First-principles data

[DFT (r2SCAN)] Cu2ZnZrS4 (#121): electrons per atom (filled shells, Cu 3d) = 9.7, band centre from the valence band top (filled shells, Cu 3d) = -1.60 eV, electrons per atom (filled shells, Zn 3d) = 10, band centre from the valence band top (filled shells, Zn 3d) = -7.03 eV, electrons per atom (filled shells, Zr 4d) = 2.6, electrons per atom (filled shells, S 3p) = 4.9
[DFT (r2SCAN)] La2CrC2 (#136): electrons per atom (filled shells, La 5d) = 2.2, electrons per atom (filled shells, La 4f) = 0.2, band centre from the Fermi level (filled shells, La 4f) = -1.95 eV, electrons per atom (filled shells, Cr 3d) = 4.9, band centre from the Fermi level (filled shells, Cr 3d) = -2.48 eV, electrons per atom (filled shells, C 2p) = 3.1
[r²SCAN+rVV10] Y3SbSe2 (P-3m1): electrons per atom (filled shells, Y 4d) = 2.1, electrons per atom (filled shells, Sb 5s) = 1.5, band centre from the Fermi level (filled shells, Sb 5s) = -9.93 eV, electrons per atom (filled shells, Sb 5p) = 3.9, band centre from the Fermi level (filled shells, Sb 5p) = -2.98 eV, electrons per atom (filled shells, Se 4p) = 4.6
[DFT (r2SCAN)] GdFe2B2 (#139): electrons per atom (filled shells, B 2p) = 2.6, band centre from the Fermi level (filled shells, B 2p) = -3.22 eV
[DFT (r2SCAN)] Ta2Cr4Ge3C3 (C2/c): electrons per atom (filled shells, Ge 4p) = 2.8, band centre from the Fermi level (filled shells, Ge 4p) = -3.97 eV, electrons per atom (filled shells, C 2p) = 3.3, band centre from the Fermi level (filled shells, C 2p) = -4.92 eV
[r²SCAN+rVV10] C12H14O6 (#14): electrons per atom (filled shells, C 2p) = 2.6, band centre from the valence band top (filled shells, C 2p) = -5.39 eV, electrons per atom (filled shells, H 1s) = 0.7, band centre from the valence band top (filled shells, H 1s) = -5.76 eV, electrons per atom (filled shells, O 2p) = 4.5, band centre from the valence band top (filled shells, O 2p) = -4.57 eV
[DFT (r2SCAN)] HfZrZn2Ga (#38): electrons per atom (filled shells, Ga 4s) = 1.2, band centre from the Fermi level (filled shells, Ga 4s) = -6.72 eV, electrons per atom (filled shells, Ga 4p) = 2.6, band centre from the Fermi level (filled shells, Ga 4p) = -2.71 eV
[DFT (r2SCAN)] RbHgPd2F8 (P-1): electrons per atom (filled shells, F 2p) = 5.6, band centre from the valence band top (filled shells, F 2p) = -3.91 eV
[r²SCAN+rVV10] Rb2LiVS4 (#70): electrons per atom (filled shells, Rb 4p) = 6.0, band centre from the valence band top (filled shells, Rb 4p) = -9.97 eV, electrons per atom (filled shells, V 3d) = 3.7, band centre from the valence band top (filled shells, V 3d) = -2.22 eV, electrons per atom (filled shells, S 3p) = 4.8, band centre from the valence band top (filled shells, S 3p) = -1.67 eV
[DFT (r2SCAN)] LaZn2GaGe (P4/nmm): electrons per atom (filled shells, Ge 4p) = 3.6, band centre from the Fermi level (filled shells, Ge 4p) = -3.25 eV
[r²SCAN+rVV10] Ba2TeF2 (I4/mmm): electrons per atom (filled shells, F 2p) = 5.7, band centre from the valence band top (filled shells, F 2p) = -5.10 eV
[DFT (r2SCAN)] Mg6InSn5 (#71): electrons per atom (filled shells, In 5s) = 1.5, band centre from the Fermi level (filled shells, In 5s) = -5.33 eV, electrons per atom (filled shells, In 5p) = 2.7, band centre from the Fermi level (filled shells, In 5p) = -3.22 eV, electrons per atom (filled shells, Sn 5s) = 1.7, band centre from the Fermi level (filled shells, Sn 5s) = -7.18 eV
[DFT (r2SCAN)] K6Be8O11 (P-1): electrons per atom (filled shells, K 3p) = 5.9, band centre from the valence band top (filled shells, K 3p) = -12.20 eV, electrons per atom (filled shells, O 2p) = 5.1, band centre from the valence band top (filled shells, O 2p) = -1.89 eV
[DFT (r2SCAN)] ScMgRuPt (F-43m): electrons per atom (filled shells, Sc 3d) = 1.9, band centre from the Fermi level (filled shells, Sc 3d) = -2.40 eV, electrons per atom (filled shells, Ru 4d) = 7.8, band centre from the Fermi level (filled shells, Ru 4d) = -1.44 eV, electrons per atom (filled shells, Pt 5d) = 9.1, band centre from the Fermi level (filled shells, Pt 5d) = -3.57 eV
[DFT (r2SCAN)] tungsten bronze Ba3TiNb4O15: electrons per atom (filled shells, O 2p) = 5.0, band centre from the valence band top (filled shells, O 2p) = -2.22 eV
[DFT (r2SCAN)] Zr3IrAu2Zn3 (P-62m): electrons per atom (filled shells, Zn 3d) = 9.9, band centre from the Fermi level (filled shells, Zn 3d) = -7.28 eV